We ran PET-MAD-S 1.6+D3(BJ) (machine-learned potential) on the (11-20) facet of BeHg2Zn2Te5 in R3m (4.4 Å thick layer) and found that its surface formation energy is 0.31 J/m2.

When GeSi2 in Imm2 is calculated with DFT (PBE), the computed widest DOS gap near the Fermi level EF is 0.651 eV and the computed gap between the highest occupied and lowest unoccupied levels is 0.651 eV.

When tin replacing gallium (Sn_Ga) (site 2 of 3) in Ga3Nb3N8 in Pm (on 1 of 6 sublattice sites) is calculated with DFT (PBE), the substitution energy is 1.64 eV.

When tungsten replacing hafnium (W_Hf) (site 2 of 3) in Hf5Zr in P-6m2 (on 1 of 20 sublattice sites) is calculated with DFT (PBEsol), the electronic DOS in a window of about ±0.4 eV centered on the Fermi energy is 1.020 states/eV per atom.

When aluminum replacing silicon (Al_Si) (site 1 of 5) in SnSi5C3Ge3 in P3m1 (x_Al = 6.67%) is calculated with GFN1-xTB (tight binding), the electronic DOS in a window of about ±0.4 eV centered on the Fermi energy is 0.130 states/eV per atom.

When NbWS4 in P-3m1 is calculated with PBE+D3(BJ) (remark: doubtful), the electronic DOS in a window of about ±0.4 eV centered on the Fermi energy is 0.350 states/eV per atom.

When the (111) facet of L12 Zr3Al (10.0 Å thick layer) is calculated with DFT (PBEsol), the computed energy band gap is 0.00 eV. In the lab, bulk Zr3Al (Pm-3m) shows a band gap of 0 eV (a metal, no gap).

When In4P2AsSb in R3m is calculated with DFT (PBE), the Voigt–Reuss–Hill shear modulus is 24.22 GPa, the Hill-averaged Young's modulus is 62.34 GPa, the elastic constant C11 is 84.45 GPa, the elastic constant C12 is 33.35 GPa and the elastic constant C13 is 26.95 GPa.

When the (010) facet of GeSi2N4 in P21/m (7.4 Å thick layer) is calculated with r2SCAN meta-GGA, the VBM depth below vacuum is 6.06 eV.

When the (11-20) facet of VBC in P-6m2 (6.9 Å thick layer) is calculated with DFT (PBE) (remark: doubtful: it includes the strain energy of another functional's geometry), the surface formation energy is 1.52 J/m2.

When the (100) facet of CaN2 in I4/mmm (7.2 Å thick layer) is calculated with PBE+D3, the electronic DOS in a window of about ±0.2 eV centered on the Fermi energy is 0.475 states/eV per atom.

We ran DFT (PBEsol) on the (111) surface of NbCd3 in Pm-3m (7.3 Å film) and found that its surface formation energy is 1.54 J/m2.

When the (10-10) facet of TiCrP in P-62m (22.0 Å thick layer) is calculated with DFT-LDA (remark: doubtful), the work function is 4.10 eV.

We ran DFT (PBEsol) on TaW3Si8 in Cmmm and found that its mean atomic volume is 13.7 Å³ per atom.

We ran DFT (PBE) on the (111) facet of fcc Au (18.8 Å thick layer) and found that its work function is 5.13 eV. In experiments on the (111) surface of Au (Fm-3m), the work function is 5.3 eV (single crystal, (111) face).

When CsBiF6 in R-3 is calculated with r2SCAN meta-GGA, the me* is 1.23 m₀.

We ran SevenNet-0 (machine-learned potential) on MgZnTi2O6 in R3 and found that its mean atomic volume is 10.6 Å³ per atom.

We ran rVV10 on MoSeTe in R3m and found that its direction-averaged hole mass mh (harmonic mean) is 1.064 m₀.

When the (010) facet of oP10-FeB4 (10.5 Å thick layer) is calculated with DFT (PBE) (remark: doubtful), the work function is 5.78 eV.

We ran r2SCAN meta-GGA on 3C-GeC and found that its Voigt–Reuss–Hill shear modulus is 159.1 GPa, its Hill-averaged Young's modulus is 375.4 GPa, its elastic constant C11 is 344.5 GPa, its elastic constant C12 is 120.8 GPa, its elastic constant C44 is 201.6 GPa and its isotropic Poisson ratio (VRH) is 0.180.

We ran PBE+D3(BJ) on an isolated sheet of CuGaI4 in C2/m (2-layer slab) (remark: doubtful) and found that its average distance from each atom to its closest neighbor is 2.758 Å.

When K3AuSi3Ge in Pmn21 is calculated with r2SCAN meta-GGA, the density is 3.315 g/cm³, the average distance from each atom to its closest neighbor is 2.761 Å, the a is 11.89 Å, the lattice constant b is 5.949 Å, the lattice constant c is 6.674 Å and the mean bond length at the Ge site for 4-fold coordination is 2.559 Å.

When WS2 in P63/mmc is calculated with GLLB-SC, the me* is 0.52 m₀.

When the (001) surface of MnP-type ZrTe in Pnma (14.0 Å film) is calculated with DFT (PBE), the surface formation energy is 1.03 J/m2.